First-principles data

Formula  Symmetry  Theory  Result
YMgPt  P-62m, no. 189  r²SCAN  nearest neighbours (Mg–Pt) 2.72 Å; nearest neighbours (Y–Pt) 3.01 Å
MnSnGeCl6  P-31c, no. 163  r2SCAN+U+rVV10  nearest neighbours (Mn–Cl) 2.54 Å; nearest neighbours (Ge–Cl) 2.65 Å; nearest neighbours (Sn–Cl) 2.84 Å